r2SCAN predicts that FeTa2V3 (#166) has a formation energy of -0.15 eV per atom.
r2SCAN+U gives IrMn2O9Sr3 (#164) an interband ε_2 at 0.5 eV of 7.4, an interband ε_2 at 0.75 eV of 6.0, an interband ε_2 at 1 eV of 4.7, an interband ε_2 at 1.25 eV of 4.7, an interband ε_2 at 1.5 eV of 7.4 and an interband ε_2 at 2 eV of 8.4.
r2SCAN+rVV10 shifted to the HSE06 gap predicts that Br6Cs2NaNp (#225) has a direct absorption onset at α = 10 μm⁻¹ of 4.85 eV, a direct absorption coefficient at 589 nm of 0.00 per μm and an ideal solar conversion efficiency of a 0.5 micron thick PV cell without phonon-assisted absorption of 0.1 %.
r2SCAN+rVV10 gives TaVCSe2 (P3m1) a nearest-neighbour bond length d(V–C) of 2.13 Å, a nearest-neighbour bond length d(Ta–C) of 2.20 Å, a nearest-neighbour bond length d(V–Se) of 2.51 Å and a nearest-neighbour bond length d(Ta–Se) of 2.60 Å.
r2SCAN+U predicts that CaNi2O4 (P2/c) has a b-axis electron effective mass of 1.7 mₑ, an electron mass 16° off the c-axis of 1.7 mₑ and an effective mass of conduction electrons along a direction inclined 16° to the reciprocal lattice vector a* of 7.5 mₑ.
r2SCAN+rVV10 gives AsCaCl3Sr2 (#123) a n(As 4s) per atom summed over filled states of 1.7, a VBM-referenced center of mass of the occupied As 4s partial DOS of -9.18 eV, a n(As 4p) per atom summed over filled states of 5.1, a VBM-referenced center of mass of the occupied As 4p partial DOS of -1.06 eV, a n(Cl 3p) per atom summed over filled states of 5.8 and a VBM-referenced center of mass of the occupied Cl 3p partial DOS of -4.45 eV.
r2SCAN gives CeGaZn (#194) a nearest-neighbour bond length d(Zn–Ga) of 2.58 Å and a nearest-neighbour bond length d(Ce–Zn) of 3.22 Å.
r2SCAN predicts that Zr2Ag2Zn15 (R-3m) has a reflection dip wavelength λ_dip of 580 nm and a reflectance R(λ_dip) of 49 %.
r2SCAN+rVV10 predicts that CeRb2ScSe4 (#10) has a m*_DOS (electrons) of 0.88 mₑ, an effective density of states at the conduction band edge at 300 K of 2.1e+19 cm^-3, a splitting between the lowest CB and the next like-spin CB of 0.07 eV, an energy distance to the bottom of the conduction band of opposite spin of 0.05 eV, a density of states effective mass of holes of 14 mₑ and an effective density of states in the valence band at 300 K of 1.4e+21 cm^-3.
r2SCAN gives Sn4SbAs5 (I4/mmm) a nearest-neighbour bond length d(Sn–As) of 2.86 Å and a nearest-neighbour bond length d(Sb–As) of 2.88 Å.
r2SCAN+rVV10 gives CsNiUS3 (Cmcm) an E_F-referenced center of mass of the occupied U 5f partial DOS of -1.02 eV, a n(S 3p) per atom summed over filled states of 4.6 and an E_F-referenced center of mass of the occupied S 3p partial DOS of -3.69 eV.
r2SCAN + SOC gives C5H5BClNO2 (#14) an energy separation of the spin-split valence bands of 0.00 meV, a k-linear spin-splitting coefficient of the valence band of 0.00 eV Å, a conduction-band spin splitting of 0.00 meV and a spin-splitting strength α in the conduction band of 0.00 eV Å.
r2SCAN gives Ba2CaF8 (#8) an E(VB) − E(VB−1) in the spin channel of the valence-band maximum of 0.10 eV and an energy spacing ΔE between the α- and β-spin valence-band tops of 0.08 eV.
r2SCAN gives Li3O6SbZn2 (#12) a magnitude of e²qQ/h at the Sb site of 22.5 MHz and a maximum antimony nuclear quadrupole resonance (NQR) frequency of 6.16 MHz.
r2SCAN gives GaIrV6 (#200) an interband ε_2 at 3 eV of 18 and an interband ε_2 at 5 eV of 12.
r2SCAN predicts that Ga2Ni5Ti (#139) has a shear modulus G of 86.7 GPa, a Young's modulus of 226 GPa, a Poisson coefficient of 0.31, a ρ of 8.55 g/cm³, an inverse volume compressibility of 194 GPa and a universal elastic anisotropy index of 0.95.